{"compound": "Cu4As", "space_group": "I4/m", "method": "SOGGA11", "density of states N(E) averaged over approximately EF ± 0.2 eV [states/eV per atom]": 0.331, "Hill shear modulus [GPa]": 30.53, "VRH Young's modulus [GPa]": 85.13, "elastic stiffness coefficient c11 [GPa]": 173.7, "elastic stiffness coefficient c12 [GPa]": 114.8, "elastic stiffness coefficient c13 [GPa]": 115.8}
{"compound": "Lu3FeSb (lutetium iron antimonide)", "space_group": "Pm-3m", "method": "HSEsol", "density of states N(E) averaged over approximately EF ± 0.2 eV [states/eV per atom]": 0.811, "Hill shear modulus [GPa]": 23.79, "VRH Young's modulus [GPa]": 63.79, "νH": 0.341, "speed of sound (longitudinal, polycrystalline) [km s⁻¹]": 3.186, "shear sound speed (polycrystalline) [km s⁻¹]": 1.567}